Computed values

Task: estimate the hybrid DFT (HSE06) result for BaMnAs<sub>2</sub>O<sub>8</sub> (space group #12) (remark: not the ground state).
Answer: lattice constant a 8.186 Å, lattice constant b 5.324 Å, lattice constant c 7.787 Å, density 4.613 g/cm³, mean distance to the nearest neighbour 1.782 Å and β of the conventional cell 94.22 °

Task: estimate the PET-OMat-S (machine-learned potential) result for HfIr<sub>5</sub>Al<sub>4</sub> (space group #123).
Answer: bulk modulus 224 GPa

Q: What does DFT-PBEsol give for the Al<sub>Si</sub> defect (next to 10 Ni) in CoNi<sub>7</sub>Si<sub>2</sub>Ge<sub>2</sub> (space group #6) (site fraction 1/4)?
A: The substitution energy is 0.22 eV.

Q: What does DFT-PBEsol give for Ta4VMo (space group P4/mmm)?
A: The volume is 16.5 Å³ per atom.

Task: estimate the r2SCAN+rVV10+SOC result for the V<sub>Mg</sub><sup>0</sup> defect in MgLaCuZn (space group #216) (32 atoms/cell).
Answer: density of states within about 0.4 eV of the Fermi level 0.500 states/eV per atom

Q: What does DFT (r2SCAN) give for the (11-20) CuIrS<sub>2</sub> surface (space group #166) (14.3 Å thick)?
A: The electron affinity is 4.92 eV.

Q: What does LAK give for the Sn<sub>Cr</sub> defect in C15 NbCr<sub>2</sub> (space group #227) (site fraction 1/16)?
A: The density of states within about 0.4 eV of the Fermi level is 0.840 states/eV per atom.

Q: What does hybrid DFT (HSE06) give for the (100) La<sub>3</sub>Pt<sub>3</sub>Ni surface (space group #44) (4.0 Å thick)?
A: The density of states within about 0.2 eV of the Fermi level is 0.711 states/eV per atom.